First-principles data

LAK on r2SCAN geometries gives an O atom (bonded to 2 In, 1 Ga and 1 Zn; 3.14 Å from the defect) at an O vacancy holding two H (charge 0; as two H on metals; the missing O was bonded to 1 In, 1 Ga and 2 Zn; nearest metals Zn at 1.9 Å, Zn at 2.0 Å, In at 2.2 Å, Ga at 2.3 Å and Ga at 3.6 Å) in amorphous In-Ga-Zn-O (In:Ga:Zn = 1:4:1) (remark: such values missed their lab check; a learned potential made the glass; includes a lasting rearrangement of the glass) a C_Q(¹⁷O) of -2.49 MHz.
HSE06 on r2SCAN geometries predicts that an O atom (bonded to 3 Ga; 2.51 Å from the defect) at an O vacancy (charge +2; the missing O was bonded to 3 Ga; nearest metals Ga at 2.2 Å, Ga at 2.3 Å, Ga at 2.4 Å, Ga at 2.9 Å and Ga at 3.3 Å) in a-GaZnO (Ga:Zn = 5:1) (remark: such values missed their lab check; a learned potential made the glass) has a C_Q(¹⁷O) of 6.60 MHz.
HSE06 on r2SCAN geometries gives an O atom (bonded to 3 In and 1 Ga; 3.89 Å from the defect) at an O vacancy holding one H (charge +1; as H on metal; the missing O was bonded to 2 In and 2 Ga; nearest metals In at 2.1 Å, Ga at 2.2 Å, Ga at 2.4 Å, In at 2.5 Å and Zn at 2.9 Å) in amorphous In-Ga-Zn-O (In:Ga:Zn = 2:3:1) (remark: such values missed their lab check; a learned potential made the glass; the sign means little, as η is near 1) a C_Q(¹⁷O) of -2.56 MHz.
r2SCAN meta-GGA predicts that an O atom (bonded to 2 Ga and 1 Zn; 3.68 Å from the defect) at interstitial H (charge +1; as a hydroxyl; nearest metals Ga at 2.4 Å, Ga at 2.4 Å, Zn at 2.5 Å, Zn at 2.6 Å and Zn at 2.9 Å) in a-GaZnO (Ga:Zn = 1:1) (remark: such values missed their lab check; a learned potential made the glass) has a C_Q(¹⁷O) of 5.57 MHz and an EFG asymmetry parameter η of 0.56.